formula  space group  case  theory  remark  result
Ag₄Rb₂S₃  C2/m, monoclinic  lead at the silver position (Pb_{Ag}) (8-fold site), doped with 12.5% lead  HSE12  doubtful  total spin magnetic moment of the cell 0.333 Bohr magnetons; largest local spin magnetic moment μ_spin 0.051 Bohr magnetons
Al₇Cu  P4/mmm, tetragonal  lithium at the copper position (Li_{Cu}), 1/4 substitution  DFT-r2SCAN  doubtful  density of states N(E) averaged over approximately E_F ± 0.4 eV 0.326 states/eV per atom
AgCa₄Mg  P4/mmm, tetragonal  neutral calcium interstitial (Caᵢ), 24-atom host supercell  DFT-PBEsol  -  density of states N(E) averaged over approximately E_F ± 0.4 eV 0.875 states/eV per atom
Au₂CuMg₃Y₃  P-62m, hexagonal  (10-10) face, t_film = 13.0 Å  DFT-PBEsol  -  E_surf 1.33 J/m^2
Cs₂Hg₂SnTe₄  P-1, triclinic  neutral vacancy on the cesium sublattice (V_{Cs}), 36-atom cell, chemical potentials of the pure elements  DFT-PBEsol  -  E_f 2.46 eV
Ba₅BiGe₂  I4/mcm, tetragonal  neutral vacancy on the barium sublattice (V_{Ba}) (8-fold site), 32-atom cell, chemical potentials of the pure elements  PET-MAD-S 1.6 (machine-learned potential)  -  E_f 1.46 eV
Al₂BGa₂N₅  Imm2, orthorhombic  -  DFT-HSE06  -  enthalpy of formation -0.86 eV atom⁻¹
InMgNi  Pnma, orthorhombic  (100) face, t_film = 12.8 Å  DFT-HSE06  -  density of states N(E) averaged over approximately E_F ± 0.2 eV 0.464 states/eV per atom
GeMoZr  Pnma, orthorhombic  (001) face, t_film = 16.6 Å  DFT-HSE06  doubtful: it includes the strain energy of another functional's geometry  E_surf 2.43 J/m^2
NbS₃SeW  Pm, monoclinic  free-standing 2D crystal, 2L  TM  -  density of states N(E) averaged over approximately E_F ± 0.2 eV 0.434 states/eV per atom
Nb4RuRhAl6  P-3m1  -  SCAN  -  average volume per atom 15.3 Å³/atom
B₄FeTa  P6/mmm, hexagonal  (11-20) face, t_film = 4.6 Å  PET-OMat-S (machine-learned potential)  -  E_surf 2.47 J/m^2
Ga₂SSe  P-3m1, trigonal  -  r2SCAN+D3(BJ)  -  cell parameter a 3.666 Å; length of lattice vector c 15.79 Å; ρ_calc 4.526 g/cm^3; average nearest-neighbor distance 2.392 Å; average interlayer spacing 7.895 Å
Br₂Cs₂F₂I₂Ru  Fmmm, orthorhombic  -  SevenNet-0 (machine-learned potential)  doubtful: it relaxed to a cell whose proportions differ from the given one's by over 8%  enthalpy of formation -1.39 eV atom⁻¹
Al₄CoGe₂Sc₂  I4/mmm, tetragonal  -  DFT-HSE06  doubtful: it includes the strain energy of another functional's geometry  enthalpy of formation -0.61 eV atom⁻¹
CsLiMgS2  I-4m2  -  DFT-HSE06  -  computed largest E_g near the Fermi energy 4.345 eV; computed E_LUMO − E_HOMO 4.345 eV